aqueous species Mg(C2O4)(OH)(H2O)3⁻, octahedral, singlet, ligand bound by 2 carboxyl O; ligand, in any protonation state: oxalate by ωB97M-V/SMD//B3LYP-D4 with no outer waters -> intrinsic atomic orbital charge on Mg 1.65 e, intrinsic atomic orbital charge on the oxalate ligand -1.87 e, mean intrinsic atomic orbital charge per water ligand 0.02 e, intrinsic atomic orbital charge on the hydroxide ligand -0.84 e, intrinsic atomic orbital charge on the most positive H 0.430 e